r2SCAN gives NbAl [P-6m2] an average volume per atom of 17 Å3/atom.